{"formula": "tetragonal GaBi", "sg": "P4/nmm", "xc": "PBE", "density of electronic states g(E) within roughly 0.2 eV on either side of the Fermi level [states/eV per atom]": 0.322, "average Fermi velocity [10⁵ m/s]": 6.406}
{"formula": "β-Si3N4", "sg": "P6_3/m", "case": "neutral nitrogen vacancy defect (site 1 of 2), 28-atom cell, N-rich", "xc": "r2SCAN", "defect formation enthalpy ΔHf [eV]": 6.4}
{"formula": "orthorhombic SiSn (100) surface", "sg": "Imm2", "case": "8.4 Å film, hydrogen-capped", "xc": "r2SCAN", "VBM depth below vacuum [eV]": 4.7}
{"formula": "Ta3NbV2N6", "sg": "P3", "xc": "PBE", "enthalpy of formation [eV/atom]": -1.1}
{"formula": "monoclinic InGaSe2", "sg": "Cm", "case": "two-dimensional (2D) nanosheet, 2 layers", "xc": "PBE+D3(BJ)", "VBM depth below vacuum [eV]": 5.5}
{"formula": "rhombohedral Ga2NP", "sg": "R3m", "xc": "PBE+D3(BJ)", "remark": "doubtful: it includes the strain energy of another functional's geometry", "enthalpy of formation [eV/atom]": -0.2}
{"formula": "trigonal SiC", "sg": "P3m1", "case": "substitutional nitrogen impurity at the carbon site (site 4 of 5), 1 in 20", "xc": "r2SCAN", "remark": "doubtful", "substitution energy E_sub [eV]": 0.0}
{"formula": "tetragonal MgAg3 (100) surface", "sg": "I4/mmm", "case": "6.1 Å film", "xc": "r2SCAN", "density of electronic states g(E) within roughly 0.2 eV on either side of the Fermi level [states/eV per atom]": 0.309}
{"formula": "tetragonal Co9S8", "sg": "I4/mmm", "case": "substitutional nickel impurity at the cobalt site (6-fold site), 1 in 18", "xc": "r2SCAN", "substitution energy E_sub [eV]": 0.2}
{"formula": "rhombohedral Fe4Te3S5", "sg": "R3", "xc": "PBE", "enthalpy of formation [eV/atom]": -0.3}
{"formula": "orthorhombic In2GaAsSb2", "sg": "Imm2", "xc": "PET-MAD-S 1.6 (machine-learned potential)", "cell volume per atom [Å^3/atom]": 25}
{"formula": "spinel ZnIn2O4", "case": "neutral fluorine interstitial defect, 28-atom cell, from the pure elements", "xc": "PBEsol", "defect formation enthalpy ΔHf [eV]": 0.6}